DFT results

Task: estimate the DFT-r2SCAN result for W4Gd2O15 (space group P2_1/c).
Answer: formation energy per atom -2.71 eV atom⁻¹

Task: estimate the DFT-HSE06 result for Ag2InF6 (space group P42/mnm).
Answer: total magnetic moment per atom 0.11 μB per atom

Task: estimate the r2SCAN+rVV10 result for Ca(OH)2 (space group P-3m1).
Answer: total magnetic moment per atom 0.00 μB per atom

Task: estimate the the RPA on formation and cohesion (on r2SCAN's orbitals) result for Ni2CoTi (space group Amm2) (remark: from hcp Ti and ferromagnetic hcp Co).
Answer: RPA energy of formation ΔEf -0.32 eV atom⁻¹

Q: What does DFT-HSE06 give for LiMnC2O6 (space group P-1)?
A: The calculated direct gap Eg^dir is 3.12 eV.

Task: estimate the DFT-r2SCAN result for Zn3InGaO6 (space group R3m).
Answer: volume per atom 11.7 Å3/atom

Q: What does r2SCAN, against HSE06's band edges give for Li on Zn's site in MgZn3Se4 (space group P-43m)?
A: The ionization energy of the deepest defect level, measured from the nearer band edge is 0.40 eV and the acceptor level position above Ev is 0.40 eV.

Q: What does r2SCAN+rVV10 give for zircon (ZrSiO4)?
A: The elongation of the Wulff polyhedron is 1.39, the degree of flatness of the equilibrium particle shape is 1, the area fraction of the dominant facet family in the Wulff shape is 51 %, the weighted surface energy of the Wulff shape is 1.55 J/m², the energy of formation of a 5 nm nanocrystal is -3.340 eV atom⁻¹ and the Wadell sphericity of the Wulff polyhedron is 0.90.

Task: estimate the DFT-r2SCAN result for As2TeSe2 (space group P2_1/c).
Answer: compression modulus 14 GPa

Q: What does r2SCAN+rVV10 give for orthorhombic perovskite PaNaO3(1 0 0) surface?
A: The E_surf is 1.28 J/m².

Q: What does r2SCAN, against HSE06's band edges give for substitutional carbon on the nitrogen site (C_N) in orthorhombic zinc tin nitride (space group Pna2_1)?
A: The donor CTL below the CB minimum is 0.77 eV, the acceptor level position above Ev is 1.04 eV and the ionization energy of the deepest defect level, measured from the nearer band edge is 0.56 eV.

Q: What does DFT-r2SCAN give for chromium arsenide (space group F-43m)?
A: The formation energy per atom is -0.01 eV atom⁻¹.

Task: estimate the G₀W₀@r2SCAN result for Al10Si2O19 (space group Pm) (start: r²SCAN).
Answer: smallest direct energy gap from single-shot GW with r²SCAN orbitals and eigenvalues 7.56 eV and lowest direct bandgap relative to the fundamental bandgap (one-shot GW from r2SCAN) 0.00 eV

Task: estimate the DFT-r2SCAN result for MgSc2O (space group R-3m).
Answer: compression modulus 81 GPa

Task: estimate the DFT-r2SCAN result for NdMn2Ge2 (space group I4/mmm).
Answer: volume per atom 19.0 Å3/atom

Q: What does DFT-r2SCAN give for Ba5Nb4O15 (space group P-3m1) (no spin)?
A: The formation energy per atom is -3.21 eV atom⁻¹.